{"formula": "chalcopyrite AgAlTe2", "xc": "r2SCAN+rVV10", "lattice thermal conductivity in its best direction at 300 K by the Boltzmann equation in r2SCAN [W/(m K)]": 1.55}
{"formula": "Ag2GaBSe4", "sg": "I-4", "case": "gap: HSE06, wavelength: 193, period: 100, width: 30, height: 300", "xc": "r2SCAN with the gap of HSE06, with independent particles", "film's refractive index n at 193 nm": 2.34, "film's extinction coefficient k at 193 nm": 1.78}
{"formula": "monoclinic HgCd2S3", "sg": "Cc, no. 9", "xc": "a model fitted to full electron-phonon transport (PBEsol, on bands fitted to HSE06's)", "peak power factor with electrons [μW/(cm K²)]": 4.7}
{"formula": "orthorhombic ordered Ta0.5Nb0.5B", "sg": "Amm2, no. 38", "xc": "DFT (r2SCAN)", "volume [Å³/atom]": 11.3}